DFT results

[LDA] ZnMgO2 (No. 123): hole effective mass (harmonic mean over directions) = 0.731 mₑ
[AM05] Bi2LiNaTe4 (No. 119), m/n superlattice, m = 1, n = 1: mean atomic volume = 31.0 Å³ per atom
[rSCAN] WTaN2 (No. 187) (remark: doubtful: it includes the strain energy of another functional's geometry): enthalpy of formation = -0.76 eV/atom
[HSE03] GaS, 2D form: calculated direct gap E_g,dir = 3.490 eV
[LDA] Sn2S2TeSe (P3m1), 2 + 2 superlattice: mean density of states in a window of roughly ±0.4 eV centred on E_F = 0.275 states/eV per atom
[PET-OMat-S (machine-learned potential)] NiCoFe2Mn2 (No. 99), m/n superlattice, m = 1, n = 1: enthalpy of formation = 0.06 eV/atom
[PBEsol] BiTeF (No. 186): mean atomic volume = 26.8 Å³ per atom
[PBE] AlGaIn2As4 (No. 25): mean atomic volume = 26.5 Å³ per atom
[r²SCAN+D3(BJ)] Bi2Te3, 2D form, 2L, θ = 0°, Te aligned over a deeper Te atom: calculated band gap = 0.77 eV
[HSE06] wurtzite AlSb: calculated band gap = 1.60 eV [experimental value: AlSb (cubic, F-43m): band gap = 1.62 eV (298 K)]
[LDA] NiBr2, 2D form, 2L, parallel, top-layer Br over bottom-layer Ni: net magnetization = 0.67 μB per atom
[PET-OMAD-S (machine-learned potential)] V4C2AsP (No. 187), m/n superlattice, m = 1, n = 1: bulk modulus B_0 = 210 GPa
[MACE-MPA-0 (machine-learned potential)] GaInCu2O4 (No. 187), m/n superlattice, m = 2, n = 2: bulk modulus B_0 = 129 GPa
[PBEsol] AlAgSeS (No. 81), m/n superlattice, m = 2, n = 2: calculated density = 4.577 g/cm^3, mean NN distance = 2.375 Å, length of lattice vector a = 5.764 Å, unit-cell parameter c = 10.74 Å, mean separation ⟨d⟩ between selenium and its 4 closest neighbors = 2.498 Å, mean separation ⟨d⟩ between sulfur and its 4 closest neighbors = 2.397 Å
[PET-OMAD-S (machine-learned potential)] MoReW6 (No. 10), m/n superlattice, m = 2, n = 2: mean atomic volume = 15.5 Å³ per atom
[HSE03] PrSbTe (P4/nmm): calculated band gap = 0.00 eV
[PBE] VNbTa2C2 (No. 156), m/n superlattice, m = 2, n = 2: enthalpy of formation = -0.56 eV/atom
[r²SCAN+rVV10] SnGeSeS (No. 6): calculated density = 5.193 g/cm^3, mean NN distance = 2.560 Å, length of lattice vector a = 4.532 Å, lattice parameter b = 3.873 Å, unit-cell parameter c = 11.02 Å, β (conventional cell) = 90.14 degrees
[rVV10] MoWS4 (No. 187): enthalpy of formation = -0.93 eV/atom
[PBE] Mo2Ti2CN3 (No. 156): length of lattice vector a = 2.889 Å, unit-cell parameter c = 11.17 Å, calculated density = 7.028 g/cm^3, mean NN distance = 2.160 Å, mean separation ⟨d⟩ between titanium and its 6 closest neighbors = 2.166 Å
[LDA+SOC] Ga2TeSe, 2D form, 2L, θ = 180°, Te-over-hollow registry (remark: doubtful): IP = 5.37 eV
[SCAN] ZnHgSSe (No. 156): hole effective mass (harmonic mean over directions) = 0.168 mₑ
[r2SCAN] SnAgNi2 (No. 225): mean density of states in a window of roughly ±0.4 eV centred on E_F = 0.525 states/eV per atom
[PET-MAD-S 1.6 (machine-learned potential)] MoWB4 (P-3m1), 4 + 4 superlattice: enthalpy of formation = -0.41 eV/atom